Within PBEsol, NaAu2 in Fd-3m (at 7.5 GPa) (remark: doubtful) is found to have an average DOS within approximately ±0.2 eV of the Fermi level of 0.214 states/eV per atom.